| formula | symmetry | system | theory | result |
|---|---|---|---|---|
| aluminum hafnium vanadium oxide AlHfVO6 | No. 33 | spin-restricted | r²SCAN | formation energy -3.13 eV per atom |
| BC3N | No. 160 | - | r²SCAN | formation energy -0.55 eV per atom |
| zinc vanadium oxide Zn2V4O9 | No. 2 | - | r2SCAN+U | shear modulus 80.2 GPa; Young's modulus 213 GPa |
| vanadium boride VB4 | No. 58 | - | r²SCAN | volume 7.8 Å³ per atom |